DFT results

PBEsol on HSE06 geometries gives an O vacancy with added 2 H (charge +4; 1.0 Å into the amorphous InGaZn4O7 from the interface; nearest its centre are In at 2.1 Å, H at 2.1 Å and O at 2.3 Å) in a stack of non-crystalline HfO2 layer over a non-crystalline InGaZn4O7 underlayer (remark: atoms' shifts narrowly missed their lab check; one small model of the interface; includes a wider rearrangement of the stack; the passivant doesn't stay bonded at the defect) an initial-state In 3d BE with the defect minus that without it, for one atom 2.1 Å from the defect center of 1.06 eV, a defect-induced initial-state O 1s binding-energy shift for one atom 2.3 Å from the defect center (lower-valued of 2 site types at that distance) of 1.15 eV, an initial-state O 1s BE shift due to the defect for the atom with the higher of 2 distinct values 2.3 Å from its center of 1.78 eV, an initial-state O 1s BE with the defect minus that without it, for one atom 2.5 Å from the defect center of 1.71 eV, an initial-state Zn 2p BE with the defect minus that without it, for one atom 2.6 Å from the defect center of 0.91 eV and an initial-state Zn 2p BE with the defect minus that without it, for one atom 2.8 Å from the defect center of 0.66 eV. PBEsol on HSE06 geometries gives an In vacancy with added 3 H (charge +6; 3.0 Å into the amorphous In2O3 from the interface; nearest its centre are H at 0.9 Å, O at 1.0 Å and O at 2.0 Å) in a stack of non-crystalline HfO2 layer over a non-crystalline In2O3 underlayer (remark: atoms' shifts narrowly missed their lab check; one small model of the interface; includes a wider rearrangement of the stack; an unsure alignment) an initial-state In 3d BE with the defect minus that without it, for one atom 2.9 Å from the defect center of 0.72 eV, an initial-state O 1s BE with the defect minus that without it, for one atom 3.1 Å from the defect center of 0.49 eV, an initial-state In 3d BE with the defect minus that without it, for one atom 3.2 Å from the defect center of 0.74 eV, an initial-state In 3d BE with the defect minus that without it, for one atom 3.3 Å from the defect center of 0.58 eV, an initial-state O 1s BE with the defect minus that without it, for one atom 3.5 Å from the defect center of 0.47 eV and an initial-state In 3d BE with the defect minus that without it, for one atom 3.5 Å from the defect center of 0.54 eV.